{"compound": "Sc4GeS2", "space_group": "I41/amd, #141", "method": "r2SCAN", "mass density [g/cc]": 3.81, "energy relative to competing phases [meV per atom]": 103, "cohesive energy E_c [eV atom⁻¹]": 5.16, "DOS(E_F) [per eV per atom]": 0.60}
{"compound": "LaRhTe", "space_group": "F-43m", "method": "r2SCAN", "mass density [g/cc]": 8.01, "energy relative to competing phases [meV per atom]": 27, "cohesive energy E_c [eV atom⁻¹]": 5.15}
{"compound": "Sm2PtGe2", "space_group": "C2/m, #12", "method": "r2SCAN", "mass density [g/cc]": 9.72, "energy relative to competing phases [meV per atom]": 17, "DOS(E_F) [per eV per atom]": 0.52}
{"compound": "ilmenite-type magnesium titanate", "method": "r2SCAN", "mass density [g/cc]": 3.90, "energy relative to competing phases [meV per atom]": -20, "cohesive energy E_c [eV atom⁻¹]": 6.22, "observed": "density 3.85 g/cm³ (hexagonal, 298 K)"}
{"compound": "Li6CrH8", "space_group": "Fm-3m, #225", "method": "r2SCAN", "mass density [g/cc]": 1.27, "energy relative to competing phases [meV per atom]": 41, "cohesive energy E_c [eV atom⁻¹]": 2.47, "DOS(E_F) [per eV per atom]": 0.10}
{"compound": "Ca2Cu2Sn", "space_group": "Cmmm, #65", "method": "r2SCAN", "mass density [g/cc]": 4.86, "energy relative to competing phases [meV per atom]": 123, "cohesive energy E_c [eV atom⁻¹]": 3.37, "DOS(E_F) [per eV per atom]": 0.40}
{"compound": "CrOs3", "space_group": "Pm-3m, #221", "method": "r2SCAN", "mass density [g/cc]": 18.88, "cohesive energy E_c [eV atom⁻¹]": 6.81, "DOS(E_F) [per eV per atom]": 0.861}
{"compound": "AlWO4", "space_group": "C2/m, #12", "method": "r2SCAN+U", "mass density [g/cc]": 7.67, "energy relative to competing phases [meV per atom]": -18, "observed": "density 7.69 g/cm³ (single crystal)"}
{"compound": "La3Nb8O24", "space_group": "C2/m, #12", "method": "r2SCAN", "mass density [g/cc]": 5.22, "energy relative to competing phases [meV per atom]": 12, "cohesive energy E_c [eV atom⁻¹]": 6.90, "DOS(E_F) [per eV per atom]": 0.08}
{"compound": "bcc SeF6", "space_group": "Im-3m", "method": "r2SCAN+rVV10", "mass density [g/cc]": 3.04, "energy relative to competing phases [meV per atom]": 20, "cohesive energy E_c [eV atom⁻¹]": 2.93}
{"compound": "BiAl(BO3)2", "space_group": "R-3, #148", "method": "r2SCAN", "mass density [g/cc]": 5.76, "energy relative to competing phases [meV per atom]": 3, "cohesive energy E_c [eV atom⁻¹]": 6.01}
{"compound": "NiPdSi2", "space_group": "P21/m, #11", "method": "r2SCAN", "mass density [g/cc]": 6.86, "energy relative to competing phases [meV per atom]": 38, "cohesive energy E_c [eV atom⁻¹]": 4.99, "DOS(E_F) [per eV per atom]": 0.32}